Computed values

RhPdSc2 (P4/mmm) was studied in PET-OMAD-S (machine-learned potential), where its bulk modulus equals 125 GPa. AlRh7 (Fm-3m) was studied in HSE, where its bulk modulus equals 273 GPa. ZnSbTe (Pmn21) was studied in GGA-PBEsol, where its bulk modulus equals 52 GPa. Within GGA-PBEsol, ordered W0.5Mo0.5Si2C3 (P3m1) is found to have a bulk modulus of 228 GPa. Within GGA-PBEsol, ordered In0.2Al0.8P0.4Sb0.6 (Cm) is found to have a bulk modulus of 61 GPa. SnAl2MgAs4 (I-42m) was studied in PBE0, where its bulk modulus equals 65 GPa. Within MACE-MPA-0 (machine-learned potential), OsSrRb2O6 (Fm-3m) is found to have a bulk modulus of 64 GPa. Within GGA-PBEsol, Pb3ZrSr4O12 (P-1) is found to have a bulk modulus of 129 GPa. BaCa2O3 (Immm) was studied in GGA-PBEsol, where its bulk modulus equals 86 GPa. AlPtRuTi (P4mm) was studied in r²SCAN, where its bulk modulus equals 218 GPa. Within SevenNet-0 (machine-learned potential), Fe2CoPt6Ni3 (C2/m) is found to have a bulk modulus of 206 GPa. In3MoNb2Hf6 (Cmmm) was studied in PET-OMat-S (machine-learned potential), where its bulk modulus equals 111 GPa.